At the DFT (r2SCAN) level, Mn2Cl5 in C2/c shows a ΔHf of -1.40 eV atom⁻¹.
According to r2SCAN+rVV10, Ag1 Br6 Cs2 Sn1 in Fm-3m has a ΔHf of -1.29 eV atom⁻¹.
According to DFT (PBE), Ir1 Os1 in Pmma has a ΔHf of 0.02 eV atom⁻¹.
At the DFT (r2SCAN) level, Al9 Ru2 Sr1 in P6/mmm shows a ΔHf of -0.45 eV atom⁻¹.
At the DFT (r2SCAN) level, Cs1 H2 Tl1 in Cmcm shows a ΔHf of -0.11 eV atom⁻¹.
At the r2SCAN+rVV10 level, Rb1 Sb4 Zn4 in Cmmm shows a ΔHf of -0.14 eV atom⁻¹.
According to DFT (r2SCAN), F6 Li1 Pt1 in R-3 has a ΔHf of -1.88 eV atom⁻¹.
At the DFT (r2SCAN) level, Ca2 O6 Ti1 Zr1 in R3 shows a ΔHf of -3.48 eV atom⁻¹.